Calculated properties

Q: What does r2SCAN+rVV10 give for NaCaSb (space group P-62m)?
A: The number of 5s electrons per antimony atom in filled states is 1.7, the VBM-referenced center of mass of the occupied Sb 5s partial DOS is -8.33 eV, the number of 5p electrons per antimony atom in filled states is 4.9 and the VBM-referenced center of mass of the occupied Sb 5p partial DOS is -1.41 eV.

Q: What does r²SCAN give for 99Ru Mössbauer spectroscopy of Mn5Ru (space group Cmmm, #65)?
A: The Ru isomer shift δ (vs. Ru metal) is -0.14 mm/s, the Ru quadrupole interaction eQV_zz is -0.05 mm/s, the Vzz(Ru) is -0.70 ×10²¹ V/m² and the η of the EFG at Ru is 0.66.